Simulation summary

Within HSE, Sn3P4 (P-43m, no. 215) (under biaxial strain of +1.6% in the (111) plane) is found to have a computed smallest valence-to-conduction band gap at the same k-point of 1.467 eV, a median photon energy of the optical transitions of 4.458 eV, an E(ε) − E(0) of 4.436 meV/atom and a half-trace of the in-plane stress tensor (compression negative) of 1.749 GPa.